α-cristobalite SiO2(101) with 4.9 single silanols per nm², C atom (in C12H29HfO4; bonded to H, O and 2 C; C-O 1.46 Å, C-C 1.51 to 1.52 Å) of reacted Hf(OiPr)4 (turned into C12H29HfO4 (with H from the slab, on O)), coverage 0.61 per nm² by r²SCAN on r²SCAN+rVV10 geometries (remark: other products may be lower) → Bader charge of C (ground state) 0.48 e, Bader charge of C (with the core hole, counting its charge) -0.58 e, adsorbate's gain of Bader electrons with the core hole (which overstates the charge transfer) 0.07